DFT results

- AlGaAs$_2$ (100) [zincblende (110)] on InP (110): r2SCAN+rVV10 work of separation 1.87 J m⁻², shortest interfacial contact distance 2.37 Å, interface dipole 0.07 eV
- R-3m PdCoO2(01-12) on Pmn21 AgCu2PS4(110): r2SCAN+rVV10 (remark: this method failed a lab check: work of separation) work of separation 0.61 J m⁻²
- NbTe$_2$ (20$\bar{1}$) on Zr (0001): r2SCAN+rVV10 work of separation 2.00 J m⁻², shortest interfacial contact distance 2.82 Å, Φ(NbTe$_2$) − Φ(Zr) 0.66 eV
- SrSb$_2$O$_6$ (10$\bar{1}$2) on Se (10$\bar{1}$0): r2SCAN+rVV10 work of separation 0.48 J m⁻², shortest interfacial contact distance 1.67 Å, interface dipole 0.83 eV
- Y$_2$BiO$_2$ (101) on Zr$_3$Al$_3$C$_5$ (0001): r2SCAN+rVV10 work of separation 1.52 J m⁻², shortest interfacial contact distance 1.83 Å, Φ(Y$_2$BiO$_2$) − Φ(Zr$_3$Al$_3$C$_5$) 0.89 eV
- Pnna SnWO4(100) on Pnma Mg2SiO4(100): r2SCAN+rVV10 work of separation 1.00 J m⁻², shortest interfacial contact distance 1.93 Å, interface dipole 1.54 eV
- CuS$_2$ (100) on SrMg$_2$Bi$_2$ (0001): r2SCAN+rVV10 (remark: this method failed a lab check: work of separation) work of separation 0.82 J m⁻²
- R-3m LiCoO2(10-14) on Pnma CaTiO3(010): r2SCAN+rVV10 work of separation 2.21 J m⁻², shortest interfacial contact distance 1.91 Å, interface dipole -0.56 eV
- Co (0001) in contact with B$_2$O$_3$ (01$\bar{1}$1) (trigonal boria structure): r2SCAN+rVV10 (remark: this method failed a lab check: a work of adhesion's change between two substrates) work of separation 0.61 J m⁻², adhesion work (no more than twice the surface energy of the metal) 0.61 J m⁻², angle of contact 140 degrees
- CuS$_2$ (110) on WS$_2$ (0001): r2SCAN+rVV10 (remark: this method failed a lab check: work of separation) work of separation 0.28 J m⁻²
- ErSb (100) on Y$_2$SiO$_5$ (10$\bar{1}$): r2SCAN+rVV10 (remark: this method failed a lab check: work of separation) work of separation 0.74 J m⁻²
- Ti$_2$GaN (0001) on CuGaSe$_2$ (110): r2SCAN+rVV10 (remark: this method failed a lab check: work of separation) work of separation 2.87 J m⁻²
- Rh$_2$O$_3$ (100) on Y$_3$TaO$_7$ (010): r2SCAN+rVV10 work of separation 1.42 J m⁻², shortest interfacial contact distance 1.94 Å, interface dipole -0.66 eV
- Cu (111) on Ga$_4$GeO$_8$ (20$\bar{1}$): r2SCAN+rVV10 (remark: this method failed a lab check: work of separation) work of separation 0.63 J m⁻²
- Rb$_2$Se (110) on orthorhombic SrZrO$_3$ (001): r2SCAN+rVV10 work of separation 0.78 J m⁻², shortest interfacial contact distance 2.85 Å, interface dipole -1.28 eV
- NiMnSb (110) on AgGaSe$_2$ (101): r2SCAN+rVV10 (remark: this method failed a lab check: work of separation) work of separation 1.13 J m⁻²
- Fm-3m Co2MnSi(211) on C2/c Y2SiO5(11-1): r2SCAN+rVV10 (remark: this method failed a lab check: work of separation) work of separation 1.41 J m⁻²
- Pd$_3$Sn (111) on AlN (11$\bar{2}$0): r2SCAN+rVV10 (remark: this method failed a lab check: work of separation) work of separation 1.78 J m⁻²
- NiAl (110) on ZnGeN$_2$ (010): r2SCAN+rVV10 (remark: this method failed a lab check: work of separation) work of separation 1.68 J m⁻²
- Na (110) in contact with BN (0001) (layered boron nitride structure): r2SCAN+rVV10 (remark: this method failed its lab check) work of separation 0.16 J m⁻², adhesion work (no more than twice the surface energy of the metal) 0.16 J m⁻², angle of contact 112 degrees
- K (110) in contact with IrSi (011) (MnP structure): r2SCAN+rVV10 work of separation 1.29 J m⁻², adhesion work (no more than twice the surface energy of the metal) 0.26 J m⁻², angle of contact 0 degrees, film–substrate separation 2.05 Å
- Im-3m Cr(100) on Pnnm FeP2(101): r2SCAN+rVV10 (remark: this method failed a lab check: work of separation) work of separation 4.00 J m⁻²
- Cu$_3$Al (100) on Rh (110): r2SCAN+rVV10 work of separation 3.99 J m⁻², shortest interfacial contact distance 2.35 Å, Φ(Cu$_3$Al) − Φ(Rh) 0.40 eV
- Ni$_3$P (110) on AlSb (110): r2SCAN+rVV10 (remark: this method failed a lab check: work of separation) work of separation 1.67 J m⁻²
- P41212 TeO2(110) on P-3m1 CaI2(0001): r2SCAN+rVV10 work of separation 0.21 J m⁻², shortest interfacial contact distance 2.25 Å, interface dipole -0.43 eV
- Pd$_2$Si (10$\bar{1}$0) on TcP$_3$ (100): r2SCAN+rVV10 (remark: this method failed a lab check: work of separation) work of separation 2.17 J m⁻²
- Ta$_2$N (0001) on TiW (111) [bcc (111)]: r2SCAN+rVV10 work of separation 5.05 J m⁻², shortest interfacial contact distance 2.52 Å, Φ(Ta$_2$N) − Φ(TiW) 0.57 eV
- Nb$_3$Au (110) on TiPtGe (110): r2SCAN+rVV10 (remark: this method failed a lab check: work of separation) work of separation 3.97 J m⁻²
- NaScO$_2$ (0001) on SrCu$_2$O$_2$ (100): r2SCAN+rVV10 work of separation 1.14 J m⁻², shortest interfacial contact distance 1.89 Å, interface dipole -3.80 eV
- CrB$_4$ (101) on LaPt$_2$ (100): r2SCAN+rVV10 work of separation 3.32 J m⁻², shortest interfacial contact distance 2.14 Å, Φ(CrB$_4$) − Φ(LaPt$_2$) 1.36 eV
- SrHg (100) on CoSi (100): r2SCAN+rVV10 work of separation 1.89 J m⁻², shortest interfacial contact distance 2.87 Å, Φ(SrHg) − Φ(CoSi) -1.63 eV
- CuZn (110) in contact with NiSi$_2$ (111) (fluorite structure): r2SCAN+rVV10 work of separation 2.30 J m⁻², adhesion work (no more than twice the surface energy of the metal) 2.30 J m⁻², angle of contact 65 degrees, film–substrate separation 1.87 Å